First-principles data

| Formula | Case | Method | Remark | Zinc-67 quadrupolar coupling C_Q [MHz] |
|---|---|---|---|---|
| InGaZnO₄ (amorphous, quench rate = 3 K/ps) | Zn atom (bonded to 4 O at 1.91 to 2.00 Å), undefected host, quenched structure no. 4 | HSE06 on r2SCAN geometries | such values missed their lab check; a learned potential made the glass; the sign means little, as η is near 1 | 17.2 |